formula & symmetry & system & method & remark & result \\
\hline
TiNbCAs & P-3m1, No. 164 & - & DFT (PBEsol) & - & elastic constant C33 356.6 GPa; elastic constant C44 184.5 GPa; Voigt-Reuss-Hill Poisson ratio ν_VRH 0.224; isotropic aggregate V_P 7.434 km s⁻¹; polycrystalline transverse sound velocity 4.432 km s⁻¹; Debye characteristic temperature from elastic data 613.6 K \\
Ca2MgO3 & P-3m1, No. 164 & - & r2SCAN+D3(BJ) & - & m_h* (harmonic average over directions) 0.940 mₑ \\
RuAl2 & I4/mmm & (001) surface, 4.2 Å film & r2SCAN meta-GGA & - & average nearest-neighbor distance 2.578 Å; slab thickness between the outermost nuclei 2.662 Å; separation of the closest pair of atoms 2.578 Å \\
CsTaP2O8 & C2/m, No. 12 & - & DFT (PBEsol) & doubtful & m_h* (harmonic average over directions) 3.737 mₑ \\
double perovskite La2CoPtO6 & - & neutral hydrogen interstitial defect, 40-atom cell, from the pure elements & r2SCAN+rVV10 & doubtful: it includes the strain energy of another functional's geometry & formation enthalpy 1.2 eV \\
AgS2 & Fmmm & Hg substituting for Ag, 1 in 10 & r2SCAN+D3(BJ) & - & substitutional energy 0.6 eV \\
Pt3CuAl2 & P4/mmm & Zn substituting for Cu, 1 in 4 & r2SCAN meta-GGA & - & substitutional energy -0.6 eV \\
Ni2AuZn & P4/mmm, No. 123 & mercury replacing zinc, 1 in 8 & PET-OMat-S (machine-learned potential) & - & substitutional energy 1.2 eV \\
BaSr2Lu4O9 & R3 & - & MACE-MPA-0 (machine-learned potential) & - & ΔH_f -3.5 eV per atom \\
pyrite-type iridium dioxide & - & zinc replacing iridium, 1 in 16 & r2SCAN+SOC & - & substitutional energy -0.8 eV \\
V2W7 & P-3m1 & - & HSEsol & - & mean density of states in a window of roughly ±0.2 eV centred on E_F 0.340 states/eV per atom \\
InBiO2(10-10) surface & P6_3/mmc, No. 194 & 8.7 Å film & r2SCAN meta-GGA & doubtful & mean density of states in a window of roughly ±0.2 eV centred on E_F 0.158 states/eV per atom \\
Ca3AuIn3Ge2(10-10) surface & P-62m, No. 189 & 6.3 Å film & r2SCAN+SOC & - & mean density of states in a window of roughly ±0.2 eV centred on E_F 0.760 states/eV per atom \\
AgPt3Au4Al8 & P1, No. 1 & - & r2SCAN meta-GGA & - & cell volume per atom 17 A^3/atom \\
SmSF(100) surface & P4/nmm, No. 129 & 5.8 Å film & DFT (PBEsol) & - & electron work function 5.4 eV \\
Ti3In3Al2 & - & slab model of the (10-10) surface, about 13 Å thick (on the ordered crystal's own axes), with Rh for the outermost Al & HSE06 hybrid DFT & - & electron work function 4.2 eV \\
LaScB2O6 & R-3, No. 148 & - & r2SCAN+D3(BJ)-ATM & - & computed largest energy gap near the Fermi level 5.280 eV; computed energy separation between the highest filled and lowest empty states 5.280 eV \\
EuIrSn2 & Cmcm & (001) surface, 11.2 Å film & DFT (PBEsol) & - & surface energy γ 1.1 J m-2 \\
Hf2GaN & R-3m & (11-20) surface, 9.5 Å film & HSE06 hybrid DFT & - & mean density of states in a window of roughly ±0.2 eV centred on E_F 0.314 states/eV per atom \\
NaAlH4 & I41/a & (101) surface, 4.5 Å film & DFT (PBEsol) & - & electron affinity χ 1.8 eV \\
GdO2(010) surface & C2/m, No. 12 & 3.9 Å film & HISS & - & maximum atom-resolved spin moment 6.883 Bohr magnetons \\
LaZnGe & Cmcm, No. 63 & - & PET-OMAD-S (machine-learned potential) & - & Voigt–Reuss–Hill shear modulus 45.85 GPa; E_Hill 113.6 GPa; Voigt-Reuss-Hill Poisson ratio ν_VRH 0.239; isotropic aggregate V_P 4.419 km s⁻¹; polycrystalline transverse sound velocity 2.588 km s⁻¹; Debye characteristic temperature from elastic data 303.1 K \\
Co2PtNi8(100) surface & C2/m, No. 12 & 18.4 Å film & DFT (PBEsol) & - & surface energy γ 3.0 J m-2 \\
La2Y2Sc2O9 & Cm, No. 8 & titanium replacing yttrium (5-fold site), 1 in 4 & SOGGA & - & net spin magnetic moment per cell 1 Bohr magnetons; maximum atom-resolved spin moment 0.119 Bohr magnetons \\